When an O atom (neighbours Ga at 1.92 Å (which has 4 O), Ga at 1.94 Å (4 O), Zn at 1.99 Å (5 O), In at 2.28 Å (6 O); 2.47 Å from the defect) at an O vacancy (charge +2; the missing O was bonded to 2 In and 1 Ga; nearest metals Ga at 2.4 Å, In at 2.5 Å, In at 2.5 Å, Ga at 3.0 Å and Zn at 3.1 Å) in amorphous InGaZnO4 is calculated with r2SCAN ΔSCF (remark: not checked against measurements; a learned potential made the glass; without the cell's charged background, about 0.2 eV higher per unit of positive charge), the O 1s core-level shift (CLS) from the mean O binding energy in the pristine film is 0.95 eV.

We ran ωB97M(2)//PBE0-D3(BJ) on the gas-phase reaction BiF3 + H2O → BiF2(OH) + HF (remark: not checked against measurements) and found that its 298 K reaction enthalpy is 26.0 kJ/mol.

We ran r²SCAN on N on O's site next to interstitial F in alpha-quartz SiO2 in P3221 (charge -1, C1 symmetry, local vibrational mode: the only one, an asymmetric Si-N-Si stretch, in a phonon gap) (remark: its lab check passed, but had no case like this) and found that its ν_harm(¹⁵N) − ν_harm(¹⁴N) for isotopic substitution of the defect N is -20.9 cm⁻¹.

When the aqueous cleavage of the Si-H bond of SiH(SiH3)2-H (a cluster model of silicon) by OH⁻ with N(CH3)4⁺ (3 further explicit waters, etchant at 1 mol/L, its parts already together, associative path) is calculated with PBE0-D3(BJ)/SMD//B3LYP-D4 (remark: this method missed its lab check; the change with temperature is unreliable; rough, as its top isn't a saddle), the log10 of the Eyring rate constant per bond (s⁻¹) at 80 °C and 1 M preassociated etchant is 1.4.

We ran binary-encounter-Bethe (BEB) theory on Hartree-Fock orbitals with an ωB97M-V threshold on gaseous Cu(allyl)2 (name: bis(allyl)copper) (remark: not checked against measurements; its ionization threshold is unsure; Hartree-Fock's electronic state may differ from DFT's) and found that its total electron-impact ionization cross section at 8 eV is 0.289 Å², its total electron-impact ionization cross section at 10 eV is 1.09 Å², its total electron-impact ionization cross section at 12 eV is 1.90 Å², its total electron-impact ionization cross section at 15 eV is 3.44 Å², its total electron-impact ionization cross section at 20 eV is 6.74 Å² and its total electron-impact ionization cross section at 30 eV is 11.8 Å².

We ran scalar-relativistic r2SCAN on a pair of neutral Na and Cs atoms in vacuum (lowest electronic state found) and found that its HOMO energy at 0.6 Å is -3.35 eV, its HOMO energy at 0.7 Å is -2.99 eV, its HOMO energy at 0.8 Å is -3.03 eV, its HOMO energy at 0.9 Å is -3.05 eV, its HOMO energy at 1 Å is -3.05 eV and its HOMO energy at 1.1 Å is -3.06 eV.

We ran r2SCAN+rVV10//rev-vdW-DF2 on the reaction SiCl* → Cl* + Si* on Si-terminated Mo3Si(110) (remark: not checked against measurements) and found that its reaction energy with each species adsorbed separately is -0.07 eV.

When the reaction AlEt3 → AlEt2* + Et* (AlEt3 = triethylaluminium) at a full inhibitor layer of (dimethylamino)trimethylsilane (bound by SiMe3(NMe2) → SiC5H14N* + ½ H2; 2.0 per nm²), less one molecule per cell, on clean (110) surface of tungsten (1.48 nm² cell, gas at 10 Pa) is calculated with transition-state theory on optB88-vdW//r2SCAN+rVV10 (remark: not checked against measurements; with estimated vibrations), the Arrhenius activation energy E_a with the adsorbed state as initial state, T = 250 °C is 0.29 eV, the log10 of the rate constant from the adsorbed state in s⁻¹ at 250 °C is 10.3, the common logarithm of the rate coefficient for the reverse process (per second) at 250 °C is 10.4 and the log10 of the forward turnover frequency in s⁻¹ at 250 °C, neglecting the reverse reaction is 4.3.

When one N atom replacing one O atom in amorphous In-Zn oxide (In:Zn atomic ratio 5:1) (mean over 6 sites with 4 In around the defect's anion, Fermi level at the conduction band minimum, against ½N2 and ½O2) is calculated with HSE06 (remark: a learned potential made the glass; not checked against measurements, and a related check on crystals missed), the formation energy of the defect in the -1 charge state is 4.51 eV.

When the gas-phase dissociation GaH(NH2) → GaH + NH2 is calculated with ωB97M-V//ωB97X-D3(BJ) (remark: not checked against measurements), the bond dissociation energy at 0 K is 2.11 eV.

We ran LDA on r2SCAN+rVV10 geometries on free-standing HfO2(111) (rhombohedral R3 parent phase, thickness of 8 cation layers) (indexed on a 5.1 × 5.1 × 5.1 Å cell, bare, faces named by its polarization as cut) (remark: not checked against measurements; the film left that phase as it relaxed, and what it became depends on the search) and found that its surface excess energy per unit area relative to the parent crystal, averaged over both sides is 0.995 J/m², its energy with respect to the bulk monoclinic (P21/c) phase is 353.9 meV per cation and its vacuum level step across the film (positive-polarization side minus negative-polarization side) is -3.33 eV.

When MoOCl4 adsorbed on a full inhibitor layer of butanethiol (bound by BuSH → C4H9S* + ½ H2; 5.9 per nm²), less one molecule per cell, on bare Mo(110) (1.54 nm² cell) is calculated with transition-state theory on r2SCAN+rVV10 (remark: not checked against measurements; the inhibitors move aside, over an unknown barrier; with estimated vibrations), the Arrhenius parameter E_a of molecular desorption at 400 °C is 4.89 eV, the lg(A/s⁻¹) for desorption of the undissociated molecule, T = 400 °C is 17.6, the base-10 logarithm of the rate constant for desorption of the intact molecule in s⁻¹ at 250 °C is -29.6, the base-10 logarithm of the rate constant for desorption of the intact molecule in s⁻¹ at 400 °C is -19.0 and the base-10 logarithm of the rate constant for desorption of the intact molecule in s⁻¹ at 550 °C is -12.4.

We ran LAK on r2SCAN geometries on an O atom (bonded to 3 Ga; 3.85 Å from the defect) at an O vacancy (charge +2; the missing O was bonded to 4 Ga; nearest metals Ga at 1.9 Å, Ga at 2.1 Å, Ga at 2.4 Å, Ga at 2.6 Å and Ga at 3.1 Å) in Ga2O3 in the amorphous state (remark: such values missed their lab check; a learned potential made the glass) and found that its NQCC C_Q for ¹⁷O is 6.47 MHz.

When an N vacancy with added 2 H near the interface of Si3N4 on Si(001) (0.1 Å into the Si from interface 1) is calculated with HSE06 (remark: one site in one model; shallow levels aren't counted), the q(E_F = E_VBM), Si is 1 e and the stable charge state at the Si CBM is 0.00 e.

When the intermediate in the aqueous cleavage of the Ge-O bond of GeH3-OH by HF with H3O⁺ (3 further explicit waters, etchant at 1 mol/L, its parts already together, associative path; at this point: adduct) is calculated with B3LYP-D4/C-PCM, the Ge-O bond distance (bond to the leaving group) is 2.344 Å, the Ge–F bond distance (new bond) is 1.904 Å and the angle between the newly formed bond and the leaving-group bond is 179 °.

When an O atom (bonded to 2 In and 1 Ga; 2.99 Å from the defect) at interstitial H (charge -1; as H on metal; nearest metals Ga at 1.6 Å, Ga at 2.1 Å, Ga at 3.1 Å, In at 3.2 Å and In at 3.2 Å) in amorphous In-Ga-Zn-O (In:Ga:Zn = 3:1:1) is calculated with HSE06 on r2SCAN geometries (remark: such values missed their lab check; a learned potential made the glass; usually not the lowest form at this charge), the NQCC C_Q for ¹⁷O is 5.72 MHz.

When the rearrangement of adsorbed Ta(NH2)Cl3 to adsorbed Ta(HCl)(NH)Cl2 on the N-terminated (10-11) surface of ε-TaN is calculated with rev-vdW-DF2 (remark: this method puts whole depositions too far uphill), the reaction energy with each species adsorbed separately is 1.17 eV.

When Pca2₁ ZrO2 with Zn on 3.12% and W on 3.12% of the cation sites (stress-free, one quasi-random Zr30ZnWO64 cell) is calculated with r²SCAN (remark: not checked against measurements), the unit-cell parameter a is 5.286 Å, the cell parameter b is 5.064 Å and the cell parameter c is 5.092 Å.

We ran binary-encounter-Bethe (BEB) theory on Hartree-Fock orbitals with an ωB97M-V threshold on gaseous (SiH2O)3 (name: cyclotrisiloxane) (remark: not checked against measurements) and found that its total electron-impact ionization cross section at 100 eV is 12.9 Å², its total electron-impact ionization cross section at 200 eV is 10.5 Å², its total electron-impact ionization cross section at 500 eV is 6.30 Å² and its total electron-impact ionization cross section at 1000 eV is 3.85 Å².

We ran rev-vdW-DF2 on scission of surface-bound CH3N(CH3)CH2CN(CH3)CH3 into surface-bound CH3N(CH3)CCH2 and N(CH3)2 on the Al/Ni termination of NiAl(110) and found that its C-N bond length in the transition state (breaking bond) is 2.43 Å, its imaginary frequency of the transition state (magnitude, rigid slab) is 91 cm⁻¹, its Q_ads^TS (Bader, net) is -1.47 e and its zero-point energy correction to the forward activation energy is -0.13 eV.

When dissociative ionization of gas-phase W(O)H2 by electron impact to give W(O)H⁺ + H + 2e⁻ is calculated with r2SCAN-D4//ωB97X-D3(BJ) (remark: not checked against measurements), the thermochemical threshold E_th(0 K) is 11.20 eV.

We ran vdW-DF2 on MoOCl4/(2×2)-O/Ru(0001) with a quarter monolayer of hcp-site O (coverage 0.99 per nm², intact) (remark: not checked against measurements; at best metastable, as a reacted form is lower in r2SCAN+rVV10) and found that its E_ads (negative for stable adsorption) is -2.14 eV.

When Al on Ta's site in amorphous Ta75Si25 (mean over sites) is calculated with RPBE on r2SCAN geometries (remark: not checked against measurements; a learned potential made the glass; sites were chosen for an easy hop of the host's atom), the E_b(solute–V_Ta), neighbouring pair, positive for attraction is 0.08 eV, the migration barrier into a neighboring Ta vacancy is 0.33 eV and the Q − Q_self for the vacancy hop, with Ta as the self-diffusing atom (barrier difference less binding) is -0.23 eV.

We ran LDA on polar o-Hf0.5Zr0.5O2 with 6.25% of the cations replaced by Y and 1.56% of the O sites left vacant as compensation ((001) film at -3% biaxial strain, one quasi-random Hf15Zr15Y2O63 cell, single domain, axis 1 the long one and 3 along the polarization as counted from fluorite) (remark: not checked against measurements) and found that its e31 is -0.05 C/m², its e32 is -1.88 C/m², its e15 is 0.16 C/m² and its e24 is 0.95 C/m².

When the reaction Co(Cp)* + O* → Co* + cyclo[CH(O)CHCHCHCH]* on Co(0001) is calculated with r2SCAN+rVV10//rev-vdW-DF2 (remark: the same calculation in rev-vdW-DF2 missed its lab check; the saddle is only one stage's, and another may be higher; a lower path, on which other bonds change too, may exist; DFT didn't follow the whole path), the transition-state energy relative to the separately adsorbed reactants is 2.37 eV.

We ran HSE06 on a Sb dopant on a Si site in disilicon dinitride oxide in Cmc21 (charge 0, spin 1/2, about C1 symmetry, nucleus: N with 2 Si at 1.69 Å and 1 Sb at 2.02 Å, 2.02 Å from the atom with the most spin) and found that its isotropic ¹⁴N hfcc is 52.6 MHz, its axial part b of the ¹⁴N hyperfine interaction (A∥ = a_iso + 2b) is 11.7 MHz, its ¹⁴N nuclear quadrupole coupling constant is -2.33 MHz, its asymmetry of the EFG tensor is 0.54, its N↑ − N↓ in the atom's Voronoi cell is 0.220 electrons and its s-orbital spin population in the atom's PAW sphere is 0.020 electrons.

We ran r2SCAN+rVV10 on the etch step Cl2(g) → Cl (on a further Ge) + Cl (on a further Si), with the surface's Ge-Si parted (the first reaction of Cl2 near the Ge-Si dimer bond of (*Si)2(*SiH)GeH) on Si0.5Ge0.5(100)-(2×1), with one H on each dimer atom (at a site where one Ge atom starts bonded to H at 1.54, Si at 2.40, Si at 2.41, Si at 2.44 Å, 1.22 nm² cell) (remark: not checked against measurements; one random arrangement of the alloy) and found that its adsorption energy before reaction (negative if bound) is -0.26 eV and its reaction energy from the separated reactants to the product is -3.25 eV.

When the reaction Rh(EtCp)(cod)(g) + 15 HCOOH(g) → Rh(s) + 30 CO(g) + 51/2 H2(g) (cod: 1,5-cyclooctadiene) is calculated with RPBE//rev-vdW-DF2 (remark: this method missed its lab check, putting depositions too far uphill), the electronic contribution to the reaction energy is 32.16 eV, the reaction Gibbs energy at 200 °C with all gaseous species at partial pressures of 1 bar is -0.85 eV, the reaction Gibbs energy at 300 °C with all gaseous species at partial pressures of 1 bar is -6.34 eV and the reaction Gibbs energy at 400 °C with all gaseous species at partial pressures of 1 bar is -11.87 eV.

We ran PBEsol on r2SCAN+rVV10 geometries on anatase TiO2 co-doped with 1 Zn and 2 Sb on Ti sites per 8 formula units (lowest arrangement found, stress-free, space group P2, the ideal anatase cell's axes a ≤ b) (remark: not checked against measurements) and found that its average a-axis dynamical effective charge of zinc is 2.65 e, its average Born dynamical charge of Zn along b is 2.65 e, its site-averaged BEC of Zn along c is 2.65 e, its average a-axis dynamical effective charge of oxygen is -2.67 e, its average Born dynamical charge of O along b is -2.67 e and its site-averaged BEC of O along c is -2.39 e.

We ran a collision-limit estimate on PBE0-D3(BJ) on the gas-phase reaction MoI2 → MoI + I (remark: not checked against measurements) and found that its log10 of an upper bound on the high-pressure rate constant in s⁻¹ at 200 °C is -11.8, its log10 of an upper bound on the high-pressure rate constant in s⁻¹ at 300 °C is -7.1 and its log10 of an upper bound on the high-pressure rate constant in s⁻¹ at 400 °C is -3.7.

We ran B2GP-PLYP-D3(BJ)//ωB97X-D3(BJ) on gaseous AsS⁻ (triplet, anion of: arsenic monosulfide) (remark: the singlet is spin-contaminated, so the true gap is probably about twice this) and found that its electronic energy of the singlet state with respect to the triplet state is 0.23 eV.

We ran RPBE + transition-state theory with r2SCAN vibrations on Ru2Si in Pnma (0.2 at.% excess Si) (remark: the same calculation in r2SCAN missed its lab check on diffusion in compounds; a lower path may exist) and found that its activation energy for net-transport (not tracer) diffusion of Si along the b axis at 300 °C is 1.98 eV, its base-10 logarithm of the net-transport diffusion coefficient of silicon along [010], as distinct from its tracer value, in cm²/s at 100 °C is -32.7, its base-10 logarithm of the net-transport diffusion coefficient of silicon along [010], as distinct from its tracer value, in cm²/s at 300 °C is -23.3 and its base-10 logarithm of the net-transport diffusion coefficient of silicon along [010], as distinct from its tracer value, in cm²/s at 400 °C is -20.7.